formula & symmetry & system & method & remark & result \\
\hline
monoclinic CrPd$_2$Se$_6$ & C2/m, monoclinic & - & r²SCAN+rVV10 & - & average net Bader charge per Pd atom 0.30 e; average net Bader charge per Cr atom 1.23 e; average net Bader charge per Se atom -0.30 e \\
K2NbF7 & P21/c & - & r²SCAN & - & m*$_{DOS}$ (electrons) 45 m_0; conduction band effective density of states N$_c$ at 300 K 7.5e+21 cm⁻³; energy difference between the first and second conduction bands 0.00 eV; density-of-states mass m$_d$* for holes 27 m_0; effective density of states in the valence band at 300 K 3.5e+21 cm⁻³; splitting of the top two valence bands 0.00 eV \\
monoclinic Ga$_3$Mg$_9$Ba & C2/m, monoclinic & - & r²SCAN & - & computed bandgap 0.00 eV \\
tetragonal MnLi$_2$OF$_3$ & P4$_1$, tetragonal & - & r²SCAN+U & - & d$_{NN}$(Li–F) 1.86 Å; d$_{NN}$(Mn–O) 1.86 Å \\
orthorhombic Ag$_2$Sr$_5$N & Fmmm, orthorhombic & - & r²SCAN+rVV10 & elastically unstable & stiffness coefficient c$_{44}$ -2.0 GPa; stiffness coefficient c$_{55}$ 10.9 GPa; stiffness coefficient c$_{66}$ 20.6 GPa \\
monoclinic IrNi$_2$Sc$_8$ & C2/m, monoclinic & - & r²SCAN & - & Sc 3d PDOS per atom integrated over occupied states 1.9; occupied Sc 3d band centre relative to E$_F$ -1.43 eV; Ni 3d PDOS per atom integrated over occupied states 8.8; occupied Ni 3d band centre relative to E$_F$ -2.04 eV; Ir 5d PDOS per atom integrated over occupied states 8.1; occupied Ir 5d band centre relative to E$_F$ -3.02 eV \\
NiPd3Te8 & C2/m & - & r²SCAN+rVV10 & - & volume 24.0 Å3/atom \\
monoclinic Cs$_{3}$Eu(AsO$_{4}$)$_{2}$ & P2$_{1}$/m & 151Eu Mössbauer spectrum & r²SCAN & - & δ(Eu) relative to EuF$_3$ 0.9 mm/s \\
tetragonal BiCdCs & P4/nmm, tetragonal & - & r²SCAN+rVV10 & - & ΔE$_f$ -0.45 eV per atom \\
V6PtAl5 & Immm & - & r²SCAN & - & ρλ product along the least favorable axis 40.1 ×10⁻¹⁶ Ω m² \\
monoclinic CoCl$_2$·2H$_2$O & C2/m, monoclinic & - & r²SCAN+U+rVV10 & - & m*$_{DOS}$ (electrons) 29 m_0; conduction band effective density of states N$_c$ at 300 K 4e+21 cm⁻³; separation between the lowest conduction band and the next one of the same spin 0.51 eV; effective mass of a hole (m*$_h$) 1.6 m_0; density-of-states mass m$_d$* for holes 5.9 m_0; effective density of states in the valence band at 300 K 3.6e+20 cm⁻³ \\
Mg2PdCu & P4/mmm & - & r²SCAN & - & L* value 85; a* (CIELAB colour) 7; b* coordinate in CIELAB colour space 0.00; CIELAB chroma C* 7 \\
tetragonal BiMg$_8$ & I4/mmm, tetragonal & - & r²SCAN & - & imaginary part of the interband dielectric function at 0.5 eV 179; imaginary part of the interband dielectric function at 0.75 eV 93; imaginary part of the interband dielectric function at 1 eV 55; imaginary part of the interband dielectric function at 1.25 eV 33; imaginary part of the interband dielectric function at 1.5 eV 22; imaginary part of the interband dielectric function at 2 eV 14 \\
tetragonal InPt$_9$V$_2$ & P4/mmm, tetragonal & - & r²SCAN & metallic, and in good metals electrons carry most of the heat & ratio of bulk modulus to shear modulus 2.57; speed of longitudinal sound waves 4.52 km s⁻¹; v$_t$ 2.29 km s⁻¹; average sound speed v$_{avg}$ 2.56 km s⁻¹; Debye temperature θ$_D$ 308 K; glass limit of κ$_{lat}$ 0.82 W/m-K \\
monoclinic La$_6$P$_2$Te$_3$S & C2/m, monoclinic & - & r²SCAN+rVV10 & - & density of states at the Fermi energy 0.41 per eV per atom \\
Co5Ni & Cmmm & - & r²SCAN & - & absorption cross section per unit volume of a small sphere in water from 400 to 700 nm 14 μm²/μm³; absorption cross section per unit volume of a small sphere in water from 700 to 1350 nm 3.6 μm²/μm³ \\